DFT results

- CsCl-type SiRu (Pm-3m), +1.6% biaxial strain parallel to (001), zero out-of-plane strain: PBEsol nearest-neighbor distance averaged over all atoms 2.546 angstrom, minimum first-shell coordination distance d_min of Ru 2.546 angstrom, distance from Ru to its farthest first-shell neighbor 2.546 angstrom
- TiSiC2 (P3m1), +2.4% biaxial strain in the (0001) plane, other dimensions held: PBE nearest-neighbor distance averaged over all atoms 1.951 angstrom, minimum first-shell coordination distance d_min of Si 1.903 angstrom, distance from Si to its farthest first-shell neighbor 1.988 angstrom
- Cu2ZnSiS4 (I-4), on the lattice of Cu2ZnSiSe4: PBEsol nearest-neighbor distance averaged over all atoms 2.311 angstrom, average distance from the S site to its 4 nearest neighbors 2.387 angstrom
- BiSb3Se6 (R3m), sheared by +0.75% between the [1-100] and [0001] axes: PBE+D3(BJ) nearest-neighbor distance averaged over all atoms 2.848 angstrom, minimum first-shell coordination distance d_min of Se 2.801 angstrom, distance from Se to its farthest first-shell neighbor 3.057 angstrom
- HfSnSeS3, sheet, +1.6% uniaxial strain in its plane, at right angles to a shortest lattice vector, other dimensions held: PBE nearest-neighbor distance averaged over all atoms 2.584 angstrom, geometric thickness (center to center of the outermost atoms) 3.245 angstrom, minimum first-shell coordination distance d_min of Sn 2.583 angstrom, distance from Sn to its farthest first-shell neighbor 2.683 angstrom
- InBAsBi (R3m), at the lattice parameters of InBAsSb: r2SCAN nearest-neighbor distance averaged over all atoms 2.263 angstrom, average distance from the Bi site to its 3 nearest neighbors 2.430 angstrom
- SnSSe, sheet: LDA nearest-neighbor distance averaged over all atoms 2.647 angstrom, geometric thickness (center to center of the outermost atoms) 3.299 angstrom, unit-cell edge length a 3.622 angstrom, average distance from the Sn site to its 6 nearest neighbors 2.664 angstrom
- ZrC (Fm-3m), at the lattice parameters of TaC: PBE nearest-neighbor distance averaged over all atoms 2.239 angstrom, average distance from the Zr site to its 6 nearest neighbors 2.239 angstrom